C on Al's site next to Ga on Al's site in α-Al2O3 in R-3c (charge +2, spin 1/2, about C1 symmetry, nucleus: Al with 5 O at 1.80 to 1.94 Å, 1.88 Å from the atom with the most spin) was studied in hybrid DFT (HSE06) (remark: the isotropic part lacks core polarization), where its isotropic ²⁷Al HFCC equals -19.0 MHz and its b(²⁷Al) = (A_∥ − A_iso)/2 equals 1.07 MHz.
Within r2SCAN on HSE06 geometries, the Ge–Ge complex (Ge_Al–Ge_Al) in w-AlN (charge -1, spin 1/2, about Cs symmetry, nucleus: Al with 4 N at 1.82 to 1.90 Å, 4.42 Å from the atom with the most spin, mean of 2 alike) (remark: this charge is never the stable one; the isotropic part lacks core polarization) is found to have an isotropic ²⁷Al HFCC of 6.88 MHz and a b(²⁷Al) = (A_∥ − A_iso)/2 of 0.18 MHz.